When calciborite (CaB2O4) is calculated with DFT (r2SCAN), the magnetization M is 0.00 μ_B/atom.
When zinc-blende CoN is calculated with r2SCAN+rVV10, the magnetization M is 0.00 μ_B/atom.